Computed values

Q: What does HSE06 hybrid DFT give for Na4O4Si (P-1)?
A: The calculated direct gap E_g^dir is 5.13 eV.

Q: What does r2SCAN meta-GGA give for BiN2Th2 (I4/mmm)?
A: The formation energy is -1.72 eV/atom.

Task: estimate the r2SCAN+rVV10 result for Mg4Se3Te (Pmn21) (temperature: 300).
Answer: κ_L along c at 300 K (r2SCAN-BTE) 10.30 W m⁻¹ K⁻¹

Q: What does r2SCAN's bands fitted to HSE06's (with spin-orbit coupling) give for SSiTe (P21/c)?
A: The SOC-included HSE06 gap of the input bands is 2.76 eV.

Q: What does HSE06 hybrid DFT give for Ni2O7V2 (P21/c)?
A: The calculated direct gap E_g^dir is 3.72 eV.

Task: estimate the r2SCAN+U result for MnO6PdS (P-31c).
Answer: net magnetization 0.00 μB per atom

Q: What does rev-vdW-DF2 give for Pr2NdSi2 (P4/mbm)?
A: The formation energy is -0.65 eV/atom.

Q: What does r2SCAN meta-GGA give for As4Cu4Sr3 (P-3m1)?
A: The shear elastic modulus is 32 GPa and the modulus of elasticity is 83 GPa.

Task: estimate the Meep, on r2SCAN with the gap of VASP's r2SCAN result for Tl2Ru2O7 (Fd-3m) (gap: own, wavelength: 365, period: 100, width: 30, height: 150).
Answer: extinction ratio of the wire grid at 365 nm 21.2 dB and WGP transmission T (λ = 365 nm) 66 %

Q: What does r2SCAN meta-GGA give for ScAgAl2 (Pnma)?
A: The formation energy is -0.38 eV/atom.

Task: estimate the AMSET (on r2SCAN's bands) result for chalcopyrite AgAlSe2 (wavelength: 355, thickness: 2000, diameter: 50, bias: 3, gap: HSE06, bands: semilocal, hole mobility: 310) (remark: with an input set by hand).
Answer: μ_n (photodiode) 312.4 cm²/(V s)

Q: What does a model fitted to full electron-phonon transport (PBEsol, on bands fitted to HSE06's, with spin-orbit coupling) give for Ba2OTe (P4/nmm)?
A: The maximum p-type power factor (direction-averaged, from a model fitted to full matrix elements) is 4.9 μW/(cm K²).